the reaction CH3CO* → CH2CO* + H* on Ir(111) by RPBE//rev-vdW-DF2 → intrinsic activation energy of the surface step, from the adsorbed reactant 1.19 eV
freestanding (001)-oriented ZrO2 thin film 6 cation layers thick, cut from the ferroelectric orthorhombic Pca2_1 phase, polar axis c, with 1 × (O added as a peroxide) on each face per 27 Å² cell, faces named by its polarization as cut by LDA on r2SCAN+rVV10 geometries (remark: not checked against measurements; the film left that phase as it relaxed, and what it became depends on the search; rough, as the bare film leaves this phase) → surface peroxide formation energy E_f per extra O atom (bare slab reference, O2 reservoir, negative if favorable) -0.625 eV
WOCl4* + H* → WOCl3* + HCl* on W(110) by optB88-vdW//rev-vdW-DF2 (remark: this method puts whole depositions too far uphill) → reaction energy at infinite separation of the adsorbed species 1.10 eV
a-In–Ga–Zn–O with cation ratio In:Ga:Zn = 3:1:2, Zn atom (bonded to 4 O at 1.91 to 2.12 Å), undefected host, quenched structure no. 7 by r2SCAN (remark: such values missed their lab check; a learned potential made the glass) → QCC C_Q for Zn-67 27.9 MHz, EFG tensor asymmetry 0.47
a-Si3N4 with 4.3 NH2/nm² and 4.3 NH/nm², etch step (*N)2SiF2 + HF(g) + H2O(g) → (*N)SiF3 + *NH + H2O(g) (HF breaking the Si-N back bond, with H2O as the proton's relay; once the site has reacted with 1 HF), at the silicon atom that originally has 1.59 and 1.61 Å Si-F bonds and 1.73 and 1.75 Å Si-N bonds, losing the 1.73 Å bond, 1.16 nm² per cell by transition-state theory on HSE06-D3(BJ)//r2SCAN+rVV10 with a ωB97M-V cluster correction (remark: r2SCAN+rVV10 missed its lab check on barriers; its edge-sharing tetrahedra may be unusually reactive; one patch of a glass that a learned potential made; one site of one small amorphous model; the surface is metastable, as it has a lower form) → log10 k (k in s⁻¹, reaction from the adsorbed state, 25 °C) -11.4, log10 k (k in s⁻¹, reaction from the adsorbed state, 250 °C) -1.7, log10 k (k in s⁻¹, reaction from the adsorbed state, 600 °C) 3.5
monoclinic Hf0.25Zr0.75O2, space group P21/c, with Ge substituted on 3.12% of the cation sublattice, zero external stress, random alloy modelled by one Zr24Hf7GeO64 SQS by PBEsol (remark: not checked against measurements) → shortest pseudocubic lattice parameter 5.114 Å, intermediate-length cell edge in the pseudocubic setting 5.179 Å, long-axis lattice parameter of the pseudocubic cell 5.304 Å
bare TiSi2(001) in the C54 phase, reaction [C2H3O2]* + Ru(tmm)(CO)3 → [C2H3O2]Ru(tmm)(CO)2* + CO (Ru(tmm)(CO)3 = tricarbonyl(trimethylenemethane)ruthenium) at a full inhibitor layer of acetic acid (bound by AcOH → C2H3O2* + H*; 3.2 per nm²), in-plane cell area 1.57 nm², pressure of the gas 10 Pa by transition-state theory on r2SCAN+rVV10 (remark: not checked against measurements; the slab has a lower form; with estimated vibrations) → log10(k_des/s⁻¹) of the gaseous product at 250 °C 5.5, log10 of the reactive sticking coefficient at 250 °C -17.8
gaseous Ti(NH2)(NMe2), name: amido(dimethylamido)titanium by ωB97M-V//ωB97X-D3(BJ) → Ti 4s contribution to the orbital occupied by the extra electron at the optimized anion geometry 55 %, Ti 3d contribution to the orbital occupied by the extra electron at the optimized anion geometry 20 %, proportion of the additional electron's orbital in the relaxed negative ion not described by the free atoms' occupied shells 21 %, √⟨r²⟩ of the excess-electron orbital at the anion's equilibrium structure 2.9 Å